CsCuBr3 in I4/mcm was studied in r²SCAN+rVV10, where its bulk modulus equals 21 GPa.
Within DFT-r2SCAN, VO5As in P4/n is found to have a net moment of 0.00 μB per atom.